{"compound": "C5H5BrClN", "space_group": "Pca21, No. 29", "system": "at 1 GPa", "method": "LDA", "me* [m0]": 2.85}
{"compound": "Ba2CdZnO2S2", "space_group": "P3m1", "method": "LDA", "me* [m0]": 0.25}
{"compound": "CuAgSb2O4", "space_group": "Pmn21, No. 31", "method": "r2SCAN", "remark": "doubtful: the gap is so narrow that the bands may be inverted", "me* [m0]": 0.75}
{"compound": "ScZrNO2", "space_group": "I212121", "method": "HSE06", "me* [m0]": 0.56}